Calculated properties

With WC, we obtain for barium at the lanthanum position (BaLa) (6-fold site) in RuLa₃Te₂ (I4/mmm) (site fraction 1/15) (remark: doubtful: it includes the strain energy of another functional's geometry) a substitution energy of 0.24 eV. Calculations on copper at the platinum position (CuPt) in PtZrSi (P6₃mc) (site fraction 1/12) with r2SCAN meta-GGA yield a substitution energy of 1.81 eV. Calculations on zinc at the gallium position (ZnGa) in Al₂GaYN₄ (Pm) (site fraction 1/4) with DFT (PBEsol) yield a substitution energy of 2.26 eV. Calculations on yttrium at the lanthanum position (YLa) (site 1 of 3) in GaRu₂La₅ (Fmmm) (site fraction 1/20) with rev-vdW-DF2 (remark: doubtful: it includes the strain energy of another functional's geometry) yield a substitution energy of -0.30 eV. With PET-OMat-S (machine-learned potential), we obtain for B substituting for P in LaCo2SiP (I4mm) (1 in 5) a substitution energy of 1.80 eV. Calculations on Ta substituting for Mo (next to 3 Mo, 1 Ti and 12 V) in TiV8Mo3 (P3m1) (1 in 9) with r2SCAN+SOC yield a substitution energy of -0.50 eV. With r2SCAN meta-GGA, we obtain for nickel at the ruthenium position (NiRu) in RuY₃Mg₇ (P6₃/mmc) (site fraction 1/4) a substitution energy of 0.31 eV. With r2SCAN+D3(BJ), we obtain for arsenic at the oxygen position (AsO) in alpha-PbO2-type stannic oxide (site fraction 1/16) a substitution energy of 7.26 eV.